Computed values

Calculations on Br3CsZr (P-6m2, #187) with r2SCAN+rVV10 yield a magnetic moment per atom of 0.00 μB per atom.
Calculations on Ba2GeO6Tc (Cmmm, #65) (double counting: following, kelvin: 600) with PBEsol+DMFT at 600 K yield a magnetic-ion contribution to the states at the poorer edge of the DMFT gap (0 if there is no gap or a wide band sets it) of 64 %.
Calculations on Ga2Ni2Sn (P-3m1, #164) with GGA-PBE yield a mass per unit volume of 7.86 g/cm3, an energy above the convex hull of competing phases of 84 meV atom⁻¹, a cohesive energy E_c of 3.84 eV/atom and a density of states at the Fermi level of 0.27 per eV per atom.
With r²SCAN, we obtain for Nb6SbTe (Pm-3) a magnetic moment per atom of 0.00 μB per atom.
With r²SCAN, we obtain for B2GdPt5 (C2/m, #12) a mass per unit volume of 15.90 g/cm3, an energy above the convex hull of competing phases of 107 meV atom⁻¹, a cohesive energy E_c of 6.21 eV/atom and a density of states at the Fermi level of 0.33 per eV per atom.
Calculations on chalcocyanite (copper sulfate) with r2SCANh yield a theoretical band gap of 2.82 eV.
With r²SCAN, we obtain for F4KMo (P21, #4) a magnetic moment per atom of 0.00 μB per atom.
Calculations on MgY2Zn3 (R-3m, #166) with r²SCAN yield an enthalpy of formation of -0.30 eV/atom.
Calculations on C3Ta3W (R3m, #160) (compare: mixture) with RPBE yield a RPBE equilibrium volume of 12.29 Å^3/atom and a RPBE enthalpy of formation ΔH_f at 0 K of -0.453 eV/atom.
With r²SCAN, we obtain for AsBaFZn (P4/nmm, #129) an enthalpy of formation of -2.12 eV/atom.
Calculations on Fe4PbS7 (P1, #1) with r²SCAN yield an enthalpy of formation of -0.49 eV/atom.
With GGA-PBE, we obtain for MgBr2·2H2O (C2/m, #12) a mass per unit volume of 2.52 g/cm3 and a cohesive energy E_c of 3.41 eV/atom.
With r2SCAN linear response, we obtain for F6K2NiPd (P4/mmm, #123) (transition: Néel) a Néel temperature in the mean-field approximation (linear response) of 763 K, a linear-response Curie–Weiss temperature Θ_CW of -708 K, a magnon bandwidth from linear-response theory of 285 meV and a magnon velocity from linear response of 80.0 km/s.
With r²SCAN, we obtain for Al2Ba2Fe2H13 (P3m1, #156) (remark: the magnetic order is undecided) a magnetic moment per atom of 0.05 μB per atom.
Calculations on HgCo(SeCN)4 (I-4) with r²SCAN yield an enthalpy of formation of 0.24 eV/atom.
Calculations on Ag2CdHf (Fm-3m, #225) with r²SCAN yield a K_0 of 119 GPa.
With r2SCAN+rVV10, we obtain for Ag2Te4IBr (C2) a mean atomic volume of 33.6 Å^3/atom.
With DD-r2SCANH, we obtain for aluminum metaborate (AlB3O6) (C2, #5) a theoretical band gap of 9.92 eV.
Calculations on ScNiSn (Pnma) with r²SCAN yield a mass per unit volume of 6.84 g/cm3, an energy above the convex hull of competing phases of -21 meV atom⁻¹, a cohesive energy E_c of 4.63 eV/atom and a density of states at the Fermi level of 0.44 per eV per atom.
With r2SCAN+rVV10, we obtain for BaLa4NiSe4 (R-3m, #166) a mean atomic volume of 29.2 Å^3/atom.
Calculations on CdO2Sr (Pmmn, #59) with HSE yield a mean atomic volume of 14.9 Å^3/atom.
Calculations on Au4In (P21/m, #11) with r²SCAN yield a mean atomic volume of 18.2 Å^3/atom.
Calculations on CdMn2O8 (P-3m1) with r2SCAN+rVV10 yield an enthalpy of formation of -1.19 eV/atom.
Calculations on LiN2Nb (R-3m, #166) with HSE yield a theoretical band gap of 1.77 eV.